Relaxed structures from a DFT study of Sc on Hf's site at the coherent twin boundary through the cations on (111) in HfN (Fm-3m)

They can include metastable forms and reference structures, such as a clean host or a free molecule. Learned potentials proposed many of the starting structures, and made any amorphous part.

A guest at one site (Hf125N126Sc), relaxed in r2SCAN:
252
Lattice="9.6 0 0 -4.8 8.3139 0 0 0 36.7369" pbc="T T T"
Sc 1.6 0.924 1.244
Hf 1.6 6.466 1.241
Hf 4.791 0.924 1.25
Hf 8.009 0.924 1.25
Hf 0.004 3.687 1.25
Hf 3.196 3.687 1.25
Hf 6.4 3.695 1.251
Hf -1.605 6.474 1.25
Hf 4.805 6.474 1.25
N 0.001 1.847 2.546
N 3.199 1.847 2.546
N 6.4 1.845 2.54
N -1.598 4.62 2.54
N 1.6 4.62 2.543
N 4.798 4.62 2.54
N -3.2 7.392 2.546
N 0.001 7.389 2.543
N 3.199 7.389 2.543
Hf 0.004 0.003 3.838
Hf 3.196 0.003 3.838
Hf 1.6 2.766 3.838
Hf 0.001 5.543 3.847
Hf 3.199 5.543 3.847
Hf 1.6 8.313 3.847
Hf 4.813 2.779 3.853
Hf 7.987 2.779 3.853
Hf 6.4 5.528 3.853
N 1.6 0.924 5.177
N 4.796 0.924 5.175
N 8.004 0.924 5.175
N 0.002 3.691 5.175
N 3.198 3.691 5.175
N 6.4 3.695 5.193
N -1.602 6.47 5.175
N 1.6 6.466 5.177
N 4.802 6.47 5.175
Hf 0 1.848 6.472
Hf 3.2 1.848 6.472
Hf 6.4 1.849 6.47
Hf -1.601 4.618 6.47
Hf 1.6 4.621 6.471
Hf 4.801 4.618 6.47
Hf -3.2 7.39 6.472
Hf 0.002 7.389 6.471
Hf 3.198 7.389 6.471
N 0 0 7.729
N 3.2 0 7.729
N 6.4 0 7.73
N -1.6 2.771 7.73
N 1.6 2.772 7.729
N 4.8 2.771 7.73
N -3.2 5.543 7.73
N 0 5.543 7.73
N 3.2 5.543 7.73
Hf 1.6 0.924 9.12
Hf 4.8 0.924 9.12
Hf 8 0.924 9.12
Hf 0 3.695 9.12
Hf 3.2 3.695 9.12
Hf 6.4 3.695 9.121
Hf -1.6 6.466 9.12
Hf 1.6 6.466 9.12
Hf 4.8 6.466 9.12
N 0 0 10.511
N 3.2 0 10.511
N 6.4 0 10.511
N -1.6 2.771 10.511
N 1.6 2.772 10.511
N 4.8 2.771 10.511
N -3.2 5.543 10.511
N 0 5.543 10.511
N 3.2 5.543 10.511
Hf 0 1.848 11.772
Hf 3.2 1.848 11.772
Hf 6.4 1.847 11.772
Hf -1.6 4.619 11.772
Hf 1.6 4.619 11.773
Hf 4.8 4.619 11.772
Hf -3.2 7.39 11.772
Hf 0 7.39 11.773
Hf 3.2 7.39 11.773
N 1.6 0.924 13.063
N 4.8 0.924 13.064
N 8 0.924 13.064
N 0 3.695 13.064
N 3.2 3.695 13.064
N 6.4 3.695 13.063
N -1.6 6.466 13.064
N 1.6 6.466 13.064
N 4.8 6.466 13.064
Hf 0 0 14.394
Hf 3.2 0 14.394
Hf 6.4 0 14.394
Hf -1.6 2.771 14.394
Hf 1.6 2.771 14.394
Hf 4.8 2.771 14.394
Hf -3.2 5.542 14.394
Hf 0 5.543 14.394
Hf 3.2 5.543 14.394
N 0 1.848 15.7
N 3.2 1.848 15.7
N 6.4 1.847 15.7
N -1.6 4.619 15.7
N 1.6 4.619 15.7
N 4.8 4.619 15.7
N -3.2 7.39 15.7
N 0 7.39 15.7
N 3.2 7.39 15.7
Hf 1.6 0.924 16.997
Hf 4.8 0.924 16.997
Hf 8 0.924 16.997
Hf 0 3.695 16.997
Hf 3.2 3.695 16.997
Hf 6.4 3.695 16.997
Hf -1.6 6.466 16.997
Hf 1.6 6.466 16.997
Hf 4.8 6.466 16.997
N 0 0 18.306
N 3.2 0 18.306
N 6.4 0 18.307
N -1.6 2.771 18.306
N 1.6 2.771 18.306
N 4.8 2.771 18.306
N -3.2 5.542 18.306
N 0 5.543 18.307
N 3.2 5.543 18.307
Hf 0 1.847 19.616
Hf 3.2 1.847 19.616
Hf 6.4 1.848 19.616
Hf -1.6 4.619 19.616
Hf 1.6 4.619 19.616
Hf 4.8 4.619 19.616
Hf -3.2 7.39 19.616
Hf 0 7.39 19.616
Hf 3.2 7.39 19.616
N 1.6 0.924 20.913
N 4.8 0.924 20.913
N 8 0.924 20.913
N 0 3.695 20.913
N 3.2 3.695 20.913
N 6.4 3.695 20.913
N -1.6 6.466 20.913
N 1.6 6.466 20.914
N 4.8 6.466 20.913
Hf 0 0 22.219
Hf 3.2 0 22.219
Hf 6.4 0.001 22.219
Hf -1.6 2.771 22.218
Hf 1.6 2.771 22.219
Hf 4.8 2.771 22.218
Hf -3.2 5.543 22.218
Hf 0 5.542 22.219
Hf 3.2 5.542 22.219
N 0 1.848 23.549
N 3.2 1.848 23.549
N 6.4 1.848 23.55
N -1.6 4.619 23.55
N 1.6 4.619 23.549
N 4.8 4.619 23.55
N -3.2 7.39 23.549
N 0 7.39 23.549
N 3.2 7.39 23.549
Hf 1.6 0.924 24.84
Hf 4.8 0.924 24.841
Hf 8 0.924 24.841
Hf 0 3.695 24.841
Hf 3.2 3.695 24.841
Hf 6.4 3.695 24.841
Hf -1.6 6.466 24.841
Hf 1.6 6.466 24.841
Hf 4.8 6.466 24.841
N 0 0 26.103
N 3.2 0 26.103
N 6.4 0 26.103
N -1.6 2.771 26.102
N 1.6 2.771 26.103
N 4.8 2.771 26.102
N -3.2 5.543 26.102
N 0 5.543 26.103
N 3.2 5.543 26.103
Hf 0 1.847 27.493
Hf 3.2 1.847 27.493
Hf 6.4 1.848 27.493
Hf -1.6 4.619 27.493
Hf 1.6 4.619 27.493
Hf 4.8 4.619 27.493
Hf -3.2 7.39 27.493
Hf 0 7.39 27.493
Hf 3.2 7.39 27.493
N 0 0 28.884
N 3.2 0 28.884
N 6.4 0.001 28.884
N -1.6 2.772 28.883
N 1.6 2.772 28.884
N 4.8 2.772 28.883
N -3.2 5.542 28.883
N -0.001 5.542 28.884
N 3.201 5.542 28.884
Hf 1.6 0.924 30.143
Hf 4.8 0.925 30.141
Hf 8 0.925 30.141
Hf -0.001 3.694 30.141
Hf 3.201 3.694 30.141
Hf 6.4 3.695 30.146
Hf -1.601 6.466 30.141
Hf 1.6 6.466 30.14
Hf 4.801 6.466 30.141
N 0.001 1.847 31.437
N 3.199 1.847 31.437
N 6.4 1.845 31.434
N -1.598 4.62 31.434
N 1.6 4.619 31.435
N 4.798 4.62 31.434
N -3.2 7.391 31.437
N 0.001 7.39 31.435
N 3.199 7.39 31.435
Hf 6.4 0.002 32.769
Hf -1.601 2.772 32.766
Hf 1.6 2.773 32.768
Hf 4.801 2.772 32.766
Hf -3.2 5.541 32.766
Hf -0.002 5.541 32.769
Hf 3.202 5.541 32.769
Hf -1.598 8.313 32.768
Hf 4.798 8.313 32.768
N 1.6 0.924 34.07
N 4.796 0.925 34.074
N 8.004 0.925 34.074
N 0.001 3.691 34.074
N 3.199 3.691 34.074
N 6.4 3.695 34.076
N -1.603 6.469 34.074
N 1.6 6.466 34.057
N 4.803 6.469 34.074
Hf 0.004 1.845 35.375
Hf 3.196 1.845 35.375
Hf 6.4 1.844 35.366
Hf -1.597 4.621 35.366
Hf 1.6 4.628 35.359
Hf 4.797 4.621 35.366
Hf -3.2 7.395 35.375
Hf 0.008 7.385 35.359
Hf 3.192 7.385 35.359
N 6.4 0.002 36.678
N 1.6 2.774 36.674
N 4.802 2.772 36.676
N 7.998 2.772 36.676
N -0.001 5.542 36.678
N 3.201 5.542 36.678
N 6.4 5.54 36.676
N -1.598 8.312 36.674
N 4.798 8.312 36.674
